With binary-encounter-Bethe (BEB) theory on Hartree-Fock orbitals with an ωB97M-V threshold, we obtain for gaseous Ta(CF3)Cl4 (name: tetrachloro(trifluoromethyl)tantalum) (remark: not checked against measurements; Hartree-Fock's electronic state may differ from DFT's) a peak total electron-impact ionization cross section of 18.5 Å² and an electron energy at the peak of the ionization cross section of 86 eV. Calculations on gaseous SnH2(C2H4) (name: (ethylene)dihydridotin) with binary-encounter-Bethe (BEB) theory on Hartree-Fock orbitals with an ωB97M-V threshold (remark: not checked against measurements) yield a peak total electron-impact ionization cross section of 10.7 Å² and an electron energy at the peak of the ionization cross section of 58 eV. Calculations on gaseous W(tBu)Cl5 (name: (tert-butyl)pentachlorotungsten) with binary-encounter-Bethe (BEB) theory on Hartree-Fock orbitals with an ωB97M-V threshold (remark: not checked against measurements; Hartree-Fock's electronic state may differ from DFT's) yield a peak total electron-impact ionization cross section of 29.1 Å² and an electron energy at the peak of the ionization cross section of 74 eV. With binary-encounter-Bethe (BEB) theory on Hartree-Fock orbitals with an ωB97M-V threshold, we obtain for gaseous BHEt (name: ethylhydridoboron) (remark: not checked against measurements) a peak total electron-impact ionization cross section of 8.12 Å² and an electron energy at the peak of the ionization cross section of 70 eV. Calculations on gaseous MoO2(acac) (name: (acetylacetonato)dioxomolybdenum) with binary-encounter-Bethe (BEB) theory on Hartree-Fock orbitals with an ωB97M-V threshold (remark: not checked against measurements; Hartree-Fock's electronic state may differ from DFT's) yield a peak total electron-impact ionization cross section of 19.1 Å² and an electron energy at the peak of the ionization cross section of 90 eV. Calculations on gaseous GaBr3(PMe3) (name: tribromo(trimethylphosphine)gallium) with binary-encounter-Bethe (BEB) theory on Hartree-Fock orbitals with an ωB97M-V threshold (remark: not checked against measurements) yield a peak total electron-impact ionization cross section of 25.9 Å² and an electron energy at the peak of the ionization cross section of 67 eV. With binary-encounter-Bethe (BEB) theory on Hartree-Fock orbitals with an ωB97M-V threshold, we obtain for gaseous Ge(vinyl)2 (name: divinylgermanium) (remark: not checked against measurements) a peak total electron-impact ionization cross section of 13.6 Å² and an electron energy at the peak of the ionization cross section of 65 eV. With binary-encounter-Bethe (BEB) theory on Hartree-Fock orbitals with an ωB97M-V threshold, we obtain for gaseous FCN (name: cyanogen fluoride) a peak total electron-impact ionization cross section of 3.87 Å².